| Compound | Space group | Functional | Remark | Theoretical band gap [eV] |
|---|---|---|---|---|
| orthorhombic AlB3P2Sb2 | Cmm2 | HSE06 hybrid DFT | doubtful | 0.35 |